Calculated properties

We ran r²SCAN on WTa2 [P-3m1, trigonal] and found that its mean density of states in a window of roughly ±0.2 eV centred on E_F is 0.924 states/eV per atom.

When lonsdaleite-type Sn (initial space group P63/mmc) is calculated with GGA-PBEsol, the mean density of states in a window of roughly ±0.2 eV centred on E_F is 0.052 states/eV per atom.

We ran r²SCAN on RuFe2Ni [P4/mmm] (+3% uniaxial strain along [001]) and found that its mean density of states in a window of roughly ±0.2 eV centred on E_F is 1.064 states/eV per atom, its mean Fermi velocity ⟨v_F⟩ is 2.373 10⁵ m/s, its spin polarization around the Fermi energy is -33.92 % and its highest spin magnetic moment among all atomic sites is 3.105 μ_B.

When CuHf [Pm-3m, cubic] is calculated with GGA-PBEsol (remark: doubtful), the mean density of states in a window of roughly ±0.2 eV centred on E_F is 1.282 states/eV per atom.

When Ni2STe [R3m, rhombohedral] ((0001) biaxial strain, ε_∥ = -3.6%, ε_⊥ = 0) is calculated with PBE+D3(BJ), the mean density of states in a window of roughly ±0.2 eV centred on E_F is 0.531 states/eV per atom, the mean Fermi velocity ⟨v_F⟩ is 5.924 10⁵ m/s, the strain energy is 33.15 meV atom⁻¹ and the average in-plane normal stress (+ tensile, − compressive) is -9.146 GPa.

We ran r²SCAN on RuCoPtSi6 [I4mm, tetragonal] and found that its mean density of states in a window of roughly ±0.2 eV centred on E_F is 0.393 states/eV per atom.

When NbMoSe4 [P-6m2, hexagonal] ((0001) biaxial strain, ε = +0.75%) is calculated with rev-vdW-DF2, the mean density of states in a window of roughly ±0.2 eV centred on E_F is 0.479 states/eV per atom, the strain energy is 1.225 meV atom⁻¹ and the average in-plane normal stress (+ tensile, − compressive) is 1.435 GPa.

We ran LAK on Ta2MoSi6 [Immm] and found that its mean density of states in a window of roughly ±0.2 eV centred on E_F is 0.247 states/eV per atom.

When MnRh2Ge [Fm-3m, cubic] (in the MnCo2Ge lattice) is calculated with GGA-PBEsol, the mean density of states in a window of roughly ±0.2 eV centred on E_F is 0.546 states/eV per atom, the mean Fermi velocity ⟨v_F⟩ is 3.570 10⁵ m/s, the spin polarization around the Fermi energy is -24.27 % and the highest spin magnetic moment among all atomic sites is 3.275 μ_B.

We ran LDA on HFeO2 [Pmn21] (+4.5% shear strain between [100] and [001]) and found that its mean density of states in a window of roughly ±0.2 eV centred on E_F is 0.514 states/eV per atom, its spin polarization around the Fermi energy is -99.32 %, its highest spin magnetic moment among all atomic sites is 0.909 μ_B, its strain energy is 5.387 meV atom⁻¹ and its tangential stress is 5.656 GPa. Measurements on unstrained HFeO2 (goethite, Pnma) find an ordered moment of 3.8 μB (for Fe).

We ran LDA+U on MgCuO2 [P4mm] and found that its mean density of states in a window of roughly ±0.2 eV centred on E_F is 0.169 states/eV per atom and its mean Fermi velocity ⟨v_F⟩ is 6.790 10⁵ m/s.

When Si7C [P-43m, cubic] (under +1.8% shear between [110] and [001]) is calculated with GGA-PBE, the mean density of states in a window of roughly ±0.2 eV centred on E_F is 0.051 states/eV per atom.

When CoPtAl2 [P4/mmm, tetragonal] is calculated with GGA-PBE, the mean density of states in a window of roughly ±0.2 eV centred on E_F is 0.361 states/eV per atom and the mean Fermi velocity ⟨v_F⟩ is 5.961 10⁵ m/s.

When δ-AuSn [P6_3/mmc, hexagonal] (+2% [11-20] uniaxial strain) is calculated with LDA, the mean density of states in a window of roughly ±0.2 eV centred on E_F is 0.334 states/eV per atom and the mean Fermi velocity ⟨v_F⟩ is 11.21 10⁵ m/s.

We ran GGA-PBEsol on FeNi5 [P-3m1, trigonal] and found that its mean density of states in a window of roughly ±0.2 eV centred on E_F is 1.977 states/eV per atom, its spin polarization around the Fermi energy is -45.68 % and its highest spin magnetic moment among all atomic sites is 0.684 μ_B.

When Mg3Sc [Pm-3m, cubic] is calculated with r2SCAN+rVV10, the mean density of states in a window of roughly ±0.2 eV centred on E_F is 0.814 states/eV per atom, the mean Fermi velocity ⟨v_F⟩ is 4.783 10⁵ m/s, the Voigt–Reuss–Hill shear modulus is 14.90 GPa, the E_Hill is 40.34 GPa, the elastic tensor component C11 is 46.27 GPa and the elastic tensor component C12 is 45.94 GPa.

When Nb3Mo2N5 [C2/m, monoclinic] (in the Nb3Cr2N5 lattice) is calculated with RPBE, the mean density of states in a window of roughly ±0.2 eV centred on E_F is 0.487 states/eV per atom.

We ran LDA on NbVC [P4/nmm, tetragonal] and found that its mean density of states in a window of roughly ±0.2 eV centred on E_F is 0.454 states/eV per atom.

When BaSr4 [R-3m, rhombohedral] is calculated with LDA, the mean density of states in a window of roughly ±0.2 eV centred on E_F is 1.390 states/eV per atom.

When CoIrNi2Si4 [Pm, monoclinic] is calculated with GGA-PBEsol, the mean density of states in a window of roughly ±0.2 eV centred on E_F is 0.350 states/eV per atom.

We ran r²SCAN on HfNbC2 [P4/mmm] and found that its mean density of states in a window of roughly ±0.2 eV centred on E_F is 0.281 states/eV per atom and its mean Fermi velocity ⟨v_F⟩ is 7.554 10⁵ m/s.

We ran LDA on Fe2Ni [P-3m1, trigonal] and found that its mean density of states in a window of roughly ±0.2 eV centred on E_F is 1.259 states/eV per atom, its mean Fermi velocity ⟨v_F⟩ is 2.615 10⁵ m/s, its spin polarization around the Fermi energy is -75.01 % and its highest spin magnetic moment among all atomic sites is 2.667 μ_B.

When HfTiW2Mo2 [Imm2, orthorhombic] ((001) biaxial strain, ε = +2%) is calculated with WC, the mean density of states in a window of roughly ±0.2 eV centred on E_F is 0.508 states/eV per atom, the strain energy is 11.98 meV atom⁻¹ and the average in-plane normal stress (+ tensile, − compressive) is 5.314 GPa.

We ran GGA-PBE on HfIr2NiSi4 [Pm, monoclinic] ((010) biaxial strain, ε = -1.6%) and found that its mean density of states in a window of roughly ±0.2 eV centred on E_F is 0.498 states/eV per atom, its strain energy is 4.974 meV atom⁻¹ and its average in-plane normal stress (+ tensile, − compressive) is -3.421 GPa.